Computed values

1. amorphous mixed oxide of indium, gallium and zinc in the atomic proportions 3:1:2, O atom (bonded to 1 In and 2 Ga; 3.69 Å from the defect) at interstitial H (charge +1; as a hydroxyl; nearest metals Zn at 2.3 Å, Zn at 2.4 Å, In at 2.6 Å, In at 2.6 Å and In at 2.8 Å): HSE06 on r2SCAN geometries (remark: such values missed their lab check; a learned potential made the glass) ¹⁷O QCC (C_Q) 5.41 MHz
2. amorphous InGaZnO4 (a-InGaZnO4), O atom (bonded to 2 In and 1 Zn; 3.34 Å from the defect) at an O vacancy (charge 0; the missing O was bonded to 2 In and 2 Zn; nearest metals In at 1.4 Å, Zn at 1.8 Å, In at 2.4 Å, Zn at 2.8 Å and In at 3.8 Å): DFT (r2SCAN) (remark: such values missed their lab check; a learned potential made the glass) ¹⁷O QCC (C_Q) -2.28 MHz, electric field gradient asymmetry parameter 0.42